Simulation summary

[DFT-r2SCAN] Ti3Te4 (C2/m), at 4.5 GPa: cell parameter a = 14.07 Å, lattice constant b = 3.749 Å, lattice parameter c = 6.937 Å, ρ = 6.795 g/cm³, average nearest-neighbor distance ⟨d_NN⟩ = 2.723 Å
[DFT-r2SCAN] B2 HfRu (Pm-3m, No. 221), +3% uniaxial strain along [111]: lowest zone-centre optic mode frequency (negative when imaginary) = 155.3 cm-1